Calculated properties

Compound  Symmetry  Case  Functional  Remark  Result
Zn10AuPt4  C2/m  -  r²SCAN  -  D(E) averaged from about 0.4 eV below to about 0.4 eV above EF 0.299 states/eV per atom
Pt4CoFe3(110) surface  P4/mmm  t_film = 7.6 Å  r²SCAN  -  vacuum work function 4.9 eV
Hf5ZrRu6  Cmmm  -  PET-OMat-S (machine-learned potential)  -  mean atomic volume 17 Å^3/atom
Zr2Ge3SiN8  R3m  Sb_Si, 1 out of 4  r²SCAN  -  lattice constant a 5.986 Å; lattice constant c 15.60 Å; mean dopant–neighbour distance over the 3 closest atoms 2.025 Å; change in average atomic volume 0.586 %
RhSbO4  I41md  (100) surface, 9.8 Å film  r²SCAN  -  surface energy σ 1.4 J m-2
Cd4SeTe3  Pm  -  LDA  -  computed HOMO-LUMO gap 0.189 eV
Al5Ag  P4/mmm  Cd_Al (site 1 of 3), 1 out of 20  AM05  doubtful: it includes the strain energy of another functional's geometry  substitution energy 0.6 eV
SrP2  P21/c  -  PET-OMat-S (machine-learned potential)  -  formation enthalpy -0.8 eV atom⁻¹
GaAl3Sb2As2  Cmm2  -  LDA  -  mean atomic volume 25 Å^3/atom
Ag2SO3  P21/c  (001) surface, 4.7 Å film  r2SCAN+D4  -  surface energy σ 0.5 J m-2
Y2Pd4ZnSi3  P-4m2  -  GGA-PBEsol  -  D(E) averaged from about 0.4 eV below to about 0.4 eV above EF 0.553 states/eV per atom
ZrNb2WN4  P3m1  Ta substituting for Nb (site 1 of 2), 1 in 8  r²SCAN  -  substitution energy 0.1 eV